Within rev-vdW-DF2//r2SCAN+rVV10, HfCl4 adsorbed on amorphous Al2O3 with 7.2 F per nm² (coverage 0.90 per nm², intact) (remark: not checked against measurements; one small patch, and a learned potential made the glass; the surface is metastable, as it has a lower form; at best metastable, as a reacted form is lower in r2SCAN+rVV10) is found to have an adsorption energy E_ads (negative = exothermic) of -1.14 eV. the Cu adatom on fcc Cu(331) (ideal cut) was studied in PBEsol + transition-state theory with r2SCAN vibrations (remark: the same calculation in r2SCAN missed its lab check), where its log10 of the [-110]-direction defect diffusion coefficient in cm²/s at 300 °C equals -5.9, its log10 surface mass diffusivity δD [cm³/s], [-110] direction, 100 °C equals -20.0, its log10 surface mass diffusivity δD [cm³/s], [-110] direction, 300 °C equals -16.7 and its log10 surface mass diffusivity δD [cm³/s], [-110] direction, 400 °C equals -15.7. Within DD-PBE0, a single N-for-O substitution in an amorphous oxide with cation composition In:Ga:Zn = 3:2:1 (O site with Ga–O = 2.00 Å and In–O = 2.15, 2.17, 2.23 Å before defect formation, EF = E_CBM, chemical potentials from ½N2 and ½O2) (remark: a learned potential made the glass; not checked against measurements, and a related check on crystals missed; one site in one model) is found to have a formation energy of the defect in the +1 charge state of 6.20 eV and a formation energy of the defect in the -1 charge state of 3.91 eV. Within rev-vdW-DF2 on r2SCAN+rVV10 geometries, one He atom on free-standing monolayer 1H-MoS2 with two neighbouring S vacancies in the upper face (remark: r2SCAN+rVV10 missed its lab check on the few such cases measured; partly strain, at r2SCAN+rVV10's lattice constant) is found to have a permeation TS energy (gas-phase reference) of 5.04 eV and a barrier to pass through the sheet from its physisorption well on the upper side of 5.06 eV. the aqueous reaction H3PO4 + Ti(NH2)3(NHTi(NH2)3) → Ti(NH2)4 + Ti(NH2)3(OP(O)(OH)2) (undissociated species, c = 1 mol/L, pure H2O as implicit solvent only) was studied in ωB97M-V/SMD//B3LYP-D4 (remark: checked against only a few measurements), where its ΔrG(25 °C) equals -118.3 kJ/mol and its ΔE_elec of reaction equals -115.8 kJ/mol. Within binary-encounter-Bethe (BEB) theory on Hartree-Fock orbitals with an ωB97M-V threshold, gaseous GaCl3(OH2) (name: aquatrichlorogallium) (remark: not checked against measurements) is found to have an electron-impact ionisation rate coefficient for Maxwellian electrons at kT = 2 eV of 2e-16 m³/s, an electron-impact ionisation rate coefficient for Maxwellian electrons at kT = 3 eV of 2.1e-15 m³/s, an electron-impact ionisation rate coefficient for Maxwellian electrons at kT = 5 eV of 1.6e-14 m³/s and an electron-impact ionisation rate coefficient for Maxwellian electrons at kT = 10 eV of 9e-14 m³/s. solid Ti(C5Me5)(C6H13N2)(Me)2 (C6H13N2 has SMILES CCN=C(C)[N-]CC) (molecular crystal, space group P212121, 4 formula units per primitive cell, hypothetical packing copied from the Hf analogue) was studied in r2SCAN+rVV10//rev-vdW-DF2 (remark: the same calculation in rev-vdW-DF2 missed its lab check on differences between like compounds), where its sublimation energy excluding zero-point and thermal contributions equals 121.1 kJ/mol and its heat of sublimation at 298 K (approximated as static energy − 2RT) equals 116.1 kJ/mol. The CTB on (111) in cubic germanium [Fd-3m, cubic] (periodic images 36 Å apart) was studied in HSE06 on r2SCAN geometries (remark: not checked against measurements), where its calculated decrease in band gap equals 0.055 eV, its valence band maximum relative to that of the perfect crystal equals 0.013 eV, its conduction band offset relative to the perfect crystal (positive upward) equals -0.042 eV and its calculated Eg without the fault equals 0.753 eV.